Simulation summary

| crystal | space group | system | method | remark | density of states within about 0.4 eV of the Fermi level [states/eV per atom] | spin polarisation near the Fermi level [%] | net spin moment of the cell [μB] | largest spin moment on one atom [μB] |
|---|---|---|---|---|---|---|---|---|
| BaNi4O8 | R-3m | Si substituting for O (site 1 of 2), 1 in 16 | DFT (PBEsol) | doubtful | 0.442 | 21.94 | 4.144 | 1.115 |